PBEsol+DMFT run on Li2PdSe2 [Cmc21, orthorhombic] finished: largest lasting moment of a d shell in the paramagnet = 0.000 μB, largest instantaneous moment of a d shell = 0.773 μB
PBEsol+DMFT run on MnRu [Pm-3m, cubic] finished: largest lasting moment of a d shell in the paramagnet = 3.001 μB, largest instantaneous moment of a d shell = 3.307 μB
PBEsol+DMFT run on AgMnTiS4 [Imma, orthorhombic], +3% biaxial strain in the (001) plane finished: largest lasting moment of a d shell in the paramagnet = 3.786 μB, largest instantaneous moment of a d shell = 3.932 μB
PBEsol+DMFT run on FeIr4In3 [P4/mmm], +2.4% biaxial strain in the (001) plane finished: largest lasting moment of a d shell in the paramagnet = 2.925 μB, largest instantaneous moment of a d shell = 3.057 μB
PBEsol+DMFT run on MnS2 [R-3m, rhombohedral] finished: largest lasting moment of a d shell in the paramagnet = 2.815 μB, largest instantaneous moment of a d shell = 3.107 μB
PBEsol+DMFT run on FePtPd2 [P3m1, trigonal], on the lattice of FeCoPd2 finished: largest lasting moment of a d shell in the paramagnet = 2.550 μB, largest instantaneous moment of a d shell = 2.794 μB
PBEsol+DMFT run on ZrCo2Zn [Fm-3m] finished: largest lasting moment of a d shell in the paramagnet = 0.096 μB, largest instantaneous moment of a d shell = 1.389 μB, mass enhancement of the quasiparticles = 1.313
PBEsol+DMFT run on Ni8PdAu3 [P-6m2] finished: largest lasting moment of a d shell in the paramagnet = 0.593 μB, largest instantaneous moment of a d shell = 1.051 μB, mass enhancement of the quasiparticles = 3.187
PBEsol+DMFT run on Sr2LaFe3O9 [P-3m1, trigonal], -1% biaxial strain in the (0001) plane finished: largest lasting moment of a d shell in the paramagnet = 3.980 μB, largest instantaneous moment of a d shell = 4.106 μB
PBEsol+DMFT run on L10 NiFe [P4/mmm] finished: largest lasting moment of a d shell in the paramagnet = 2.075 μB, largest instantaneous moment of a d shell = 2.498 μB
PBEsol+DMFT run on IrMn3Ag2 [Pm] finished: largest lasting moment of a d shell in the paramagnet = 3.700 μB, largest instantaneous moment of a d shell = 3.828 μB
PBEsol+DMFT run on Ag2Cu2O3 [I41/amd, tetragonal] finished: largest lasting moment of a d shell in the paramagnet = 0.827 μB, largest instantaneous moment of a d shell = 0.939 μB
PBEsol+DMFT run on Co4NiVS8 [R3m, rhombohedral], +3% biaxial strain in the (0001) plane, other dimensions held finished: largest lasting moment of a d shell in the paramagnet = 1.752 μB, largest instantaneous moment of a d shell = 2.025 μB
PBEsol+DMFT run on Mn2CuAu3 [Cmmm, orthorhombic] finished: largest lasting moment of a d shell in the paramagnet = 3.781 μB, largest instantaneous moment of a d shell = 3.874 μB
PBEsol+DMFT run on YTa4Mn5 [P4/mmm] finished: largest lasting moment of a d shell in the paramagnet = 0.566 μB, largest instantaneous moment of a d shell = 1.930 μB, mass enhancement of the quasiparticles = 1.435
PBEsol+DMFT run on FePt3Cd2 [P4/mmm, tetragonal] finished: largest lasting moment of a d shell in the paramagnet = 2.859 μB, largest instantaneous moment of a d shell = 3.004 μB